- monoclinic ZrO2 [P2_1/c, #14], Cr_Zr, spin-1/2 center with charge +1 and roughly C1 symmetry: DD-PBE0 on HSE06 geometries total chromium spin population 1.15 electrons, total oxygen spin population -0.17 electrons, total zirconium spin population 0.02 electrons
- ordered Hf0.5Zr0.5O2 [Pc, #7], Cr_Hf, polar orthorhombic, layer-by-layer Hf/Zr ordering on (001), defect charge +1, total spin 1/2, defect point group ≈ C1: PBEsol on HSE06 geometries (remark: may be spin-contaminated) total chromium spin population 1.02 electrons, total hafnium spin population 0.01 electrons, total oxygen spin population -0.04 electrons, total zirconium spin population 0.02 electrons
- diamond-cubic Ge [Fd-3m], interstitial Cr, at the measured lattice, charge +1, spin 5/2, about Td symmetry: r2SCAN on HSE06 geometries total chromium spin population 4.08 electrons, total germanium spin population 0.91 electrons